Simulation summary

With PBEsol with spin–orbit coupling + Landauer transport, we obtain for the CSL Σ=3 asymmetric tilt boundary in fcc Ir, with (44$\bar{5}$) of one grain facing ($\bar{2}$$\bar{2}$7) of the other and a common [1$\bar{1}$0] tilt axis (remark: the same calculation in r2SCAN missed its lab check) a specific resistance of 0.595 fΩ m², a mean electron reflection probability (incident from the (44-5) grain) of 51.4 %, a mean electron reflection probability (incident from the (-2-27) grain) of 54.3 % and a Landauer conductance per area of 0.8887 ×10¹⁵ S/m².
With LAK + Landauer transport, we obtain for the (211) twin boundary in C11b WSi$_{2}$ (remark: the same calculation in r2SCAN missed its lab check on pure metals' clean boundaries; sensitive to the cell, as the crystal has few channels) a specific resistance of 10.4 fΩ m², a mean electron reflection probability of 58.0 % and a Landauer conductance per area of 0.05581 ×10¹⁵ S/m².
With r2SCAN + Landauer transport, we obtain for the Σ3 (111)[1-10] symmetric tilt grain boundary (coherent twin) in fcc Cu (remark: this method missed its lab check) a specific resistance of 0.0266 fΩ m², a mean electron reflection probability of 2.88 % and a Landauer conductance per area of 1.084 ×10¹⁵ S/m².
Calculations on the Σ89 (994)[1-10] symmetric tilt grain boundary in bcc Mo with PBEsol + Landauer transport (remark: the same calculation in r2SCAN missed its lab check) yield a specific resistance of 0.762 fΩ m², a mean electron reflection probability of 48.5 % and a Landauer conductance per area of 0.6358 ×10¹⁵ S/m².
With r2SCAN + Landauer transport, we obtain for the Σ43 (335)[1-10] symmetric tilt grain boundary in CsCl-type RuAl (remark: this method missed its lab check on pure metals' clean boundaries) a specific resistance of 0.825 fΩ m², a mean electron reflection probability of 53.2 % and a Landauer conductance per area of 0.6455 ×10¹⁵ S/m².
Calculations on the Σ67 (776)[1-10] symmetric tilt grain boundary in bcc Ta with LAK + Landauer transport (remark: the same calculation in r2SCAN missed its lab check; may depend on the cell's size) yield a specific resistance of 0.994 fΩ m², a mean electron reflection probability of 61.9 % and a Landauer conductance per area of 0.6224 ×10¹⁵ S/m².
Calculations on the Σ19 (32-50)[0001] symmetric tilt grain boundary in hcp Hf with PBEsol + Landauer transport (remark: the same calculation in r2SCAN missed its lab check; may depend on the cell's size) yield a specific resistance of 1.54 fΩ m², a mean electron reflection probability of 44.8 % and a Landauer conductance per area of 0.2913 ×10¹⁵ S/m².
Calculations on the θ-CuAl$_{2}$ grain boundary (asymmetric, 52°, planes ($\bar{8}$ $\bar{3}$ 1)/(4 1 1)) with PBEsol + Landauer transport (remark: the same calculation in r2SCAN missed its lab check on pure metals' clean boundaries) yield a specific resistance of 1.00 fΩ m², a mean electron reflection probability (incident from the (-8 -3 1) grain) of 48.7 %, a mean electron reflection probability (incident from the (4 1 1) grain) of 49.4 % and a Landauer conductance per area of 0.4906 ×10¹⁵ S/m².
Calculations on the Al(111) (A1)/NiSi(010) (MnP prototype) heterojunction (bottom-to-top order, 4:1 surface-cell match, maximum strain 2.2%, 14° twist between close-packed rows of successive crystals) with PBEsol + Landauer transport (remark: the same calculation in r2SCAN missed its lab check on sharp joins of pure metals; an idealized interface) yield a specific resistance of 1.01 fΩ m², a mean electron reflection probability (incident from the lower Al) of 69.3 %, a mean electron reflection probability (incident from the upper NiSi) of 20.6 % and a Landauer conductance per area of 0.4446 ×10¹⁵ S/m².
With PBEsol + Landauer transport, we obtain for the fcc Ir(111) / 7 atomic planes of Ta-terminated rock-salt TaN(111) / fcc Ir(111) junction (listed from the bottom up, matched at 4:3:4 surface cells, strained by up to 0.7%, each crystal's close-packed rows turned from the last one's by 30° then 30°, the two leads twinned) (remark: the same calculation in r2SCAN missed its lab check on sharp joins of pure metals; an idealized interface) a specific resistance of 1.18 fΩ m², a mean electron reflection probability of 69.2 % and a Landauer conductance per area of 0.5860 ×10¹⁵ S/m².
Calculations on the hcp Ru(0001) / Mo-terminated A15 Mo3Al(001) junction (bottom-to-top order, 15:4 surface-cell match, maximum strain 1.7%, 14° twist between close-packed rows of successive crystals) with LAK + Landauer transport (remark: the same calculation in r2SCAN missed its lab check on sharp joins of pure metals; an idealized interface; a lower structure may exist) yield a specific resistance of 1.72 fΩ m², a mean electron reflection probability (incident from the lower Ru) of 79.6 %, a mean electron reflection probability (incident from the upper Mo3Al) of 38.4 % and a Landauer conductance per area of 0.3432 ×10¹⁵ S/m².
Calculations on a junction of two C11b WSi$_{2}$(110) leads separated by 7 atomic planes of Ta-terminated NaCl-type TaN(111) (lowest layer named first, shared in-plane supercell holding 3:7:3 surface cells, peak strain 3.4%, angle between close-packed rows across the lower interface 19°, across the upper 19°) with LAK + Landauer transport (remark: the same calculation in r2SCAN missed its lab check on sharp joins of pure metals; an idealized interface; sensitive to the cell, as the crystal has few channels; a lower structure may exist) yield a specific resistance of 16.0 fΩ m², a mean electron reflection probability of 67.5 % and a Landauer conductance per area of 0.04218 ×10¹⁵ S/m².
Calculations on the Σ77 (645)[11-2] symmetric tilt grain boundary in CsCl-type NiAl with LAK + Landauer transport (remark: the same calculation in r2SCAN missed its lab check on pure metals' clean boundaries; a lower structure may exist) yield a specific resistance of 0.683 fΩ m², a mean electron reflection probability of 42.2 % and a Landauer conductance per area of 0.6188 ×10¹⁵ S/m².
With PBEsol + Landauer transport, we obtain for the bcc W(110)/Si/bcc W(110) junction with 3.5 Si atoms per nm² (bottom layer named first, in-plane close-packed directions parallel) (remark: the same calculation in r2SCAN missed its lab check on sharp joins of pure metals; an idealized interface) a specific resistance of 0.792 fΩ m², a mean electron reflection probability of 41.4 % and a Landauer conductance per area of 0.5222 ×10¹⁵ S/m².
Calculations on the Si-terminated fluorite CoSi$_{2}$(111)/O/Si-terminated fluorite CoSi$_{2}$(111) junction with 8.2 O atoms/nm² (stacking from bottom to top, close-packed rows parallel, leads aligned) with LAK + Landauer transport (remark: the same calculation in r2SCAN missed its lab check on sharp joins of pure metals; an idealized interface; a lower structure may exist) yield a specific resistance of 5.08 fΩ m², a mean electron reflection probability of 80.7 % and a Landauer conductance per area of 0.1588 ×10¹⁵ S/m².
With PBEsol + Landauer transport, we obtain for the (101) symmetric tilt boundary with tilt axis [010] in C11b MoSi$_{2}$ (remark: the same calculation in r2SCAN missed its lab check on pure metals' clean boundaries; sensitive to the cell, as the crystal has few channels) a specific resistance of 2.75 fΩ m², a mean electron reflection probability of 27.7 % and a Landauer conductance per area of 0.1008 ×10¹⁵ S/m².
Calculations on the CSL Σ=3 asymmetric tilt boundary in fcc Rh, with (22$\bar{1}$) of one grain facing (001) of the other and a common [1$\bar{1}$0] tilt axis with r2SCAN + Landauer transport (remark: this method missed its lab check) yield a specific resistance of 0.334 fΩ m², a mean electron reflection probability (incident from the (22-1) grain) of 42.1 %, a mean electron reflection probability (incident from the (001) grain) of 45.1 % and a Landauer conductance per area of 1.306 ×10¹⁵ S/m².
With LAK + Landauer transport, we obtain for the BCC W(110)/FCC Cu(111) contact with 3 × 10¹⁴ atoms/cm² of interfacial oxygen (bottom-to-top order, 14:18 surface-cell match, maximum strain 1.3%, 6° twist between close-packed rows of successive crystals) (remark: the same calculation in r2SCAN missed its lab check on sharp joins of pure metals; an idealized interface) a specific resistance of 1.99 fΩ m², a mean electron reflection probability (incident from the lower W) of 54.7 %, a mean electron reflection probability (incident from the upper Cu) of 71.6 % and a Landauer conductance per area of 0.3171 ×10¹⁵ S/m².
Calculations on the asymmetric 44.4° grain boundary (1 -11 5)/(-1 -1 1) (Σ21) in fluorite PtAl2 with LAK + Landauer transport (remark: the same calculation in r2SCAN missed its lab check on pure metals' clean boundaries; may not be converged) yield a specific resistance of 1.01 fΩ m², a mean electron reflection probability (incident from the (1 -11 5) grain) of 48.0 %, a mean electron reflection probability (incident from the (-1 -1 1) grain) of 48.4 % and a Landauer conductance per area of 0.4782 ×10¹⁵ S/m².
Calculations on the Σ3 (441)/(225)[1-10] asymmetric tilt grain boundary in rock-salt TiN with LAK + Landauer transport (remark: the same calculation in r2SCAN missed its lab check on pure metals' clean boundaries) yield a specific resistance of 1.14 fΩ m², a mean electron reflection probability (incident from the (441) grain) of 59.5 %, a mean electron reflection probability (incident from the (225) grain) of 58.8 % and a Landauer conductance per area of 0.5196 ×10¹⁵ S/m².
Calculations on the fcc Cu(111) / 3 atomic planes of hcp Ti(0001) / 7 atomic planes of N-terminated rock-salt TiN(111) / fcc Cu(111) junction (listed from the bottom up, matched at 13:9:9:13 surface cells, strained by up to 2.1%, each crystal's close-packed rows turned from the last one's by 14° then 0° then 14°, the two leads aligned) with PBEsol + Landauer transport (remark: the same calculation in r2SCAN missed its lab check on sharp joins of pure metals; an idealized interface) yield a specific resistance of 4.14 fΩ m², a mean electron reflection probability of 82.2 % and a Landauer conductance per area of 0.1986 ×10¹⁵ S/m².
Calculations on the (30$\bar{3}$5) twinning boundary in the WC-type phase of TaN with PBEsol + Landauer transport (remark: the same calculation in r2SCAN missed its lab check on pure metals' clean boundaries; a lower structure may exist; sensitive to the cell, as the crystal has few channels) yield a specific resistance of 78.7 fΩ m², a mean electron reflection probability of 74.5 % and a Landauer conductance per area of 0.009465 ×10¹⁵ S/m².
Calculations on the hcp Ru(0001) / D022 Al3Nb(112) junction (bottom-to-top order, 13:3 surface-cell match, maximum strain 2%, 21° twist between close-packed rows of successive crystals) with LAK + Landauer transport (remark: the same calculation in r2SCAN missed its lab check on sharp joins of pure metals; an idealized interface; sensitive to the cell, as the crystal has few channels) yield a specific resistance of 9.25 fΩ m², a mean electron reflection probability (incident from the lower Ru) of 96.1 %, a mean electron reflection probability (incident from the upper Al3Nb) of 26.4 % and a Landauer conductance per area of 0.06620 ×10¹⁵ S/m².
Calculations on the bcc Mo(001) / Ni-terminated CsCl-type NiAl(001) junction (listed from the bottom up, matched at 4:5 surface cells, strained by up to 0.8%, each crystal's close-packed rows turned from the last one's by 27°) with PBEsol + Landauer transport (remark: the same calculation in r2SCAN missed its lab check on sharp joins of pure metals; an idealized interface) yield a specific resistance of 2.10 fΩ m², a mean electron reflection probability (incident from the lower Mo) of 73.5 %, a mean electron reflection probability (incident from the upper NiAl) of 66.8 % and a Landauer conductance per area of 0.3340 ×10¹⁵ S/m².